α-cristobalite SiO₂(101) surface with 4.9 single silanol groups per nm², gain peak (mostly the O-H stretch of hydrogen-bonded OH bonded to Si) in the infrared difference spectrum (after less before, reacting groups only, field normal to the surface, 20 cm-1 line width) of the step Zr-O-H* + Hf(NMe2)4 → Zr-O-Hf(NMe2)3* + HNMe2 (earlier: ZrCl4 binds at O-H and loses Cl as HCl, then H2O replaces the grafted group's Cl with OH, releasing HCl (three times)), cell area 1.6 nm² by r2SCAN+rVV10 (remark: not checked against measurements; the product may have lower forms) → increase in infrared intensity per cell (equivalent single line of the same height) 1200 km/mol
Si(100)-(2×1), with one H on each dimer atom, gain peak (mostly the rock of CH3 bonded to O) in the infrared difference spectrum (after less before, reacting groups only, field normal to the surface, 20 cm-1 line width) of the step Si-H* + Si(nPr)(OMe)3 → Si-Si(nPr)(OMe)2* + MeOH, 1.2 nm² cell by r2SCAN+rVV10 (remark: not checked against measurements; the product may have lower forms) → increase in infrared intensity per cell (equivalent single line of the same height) 1.5 km/mol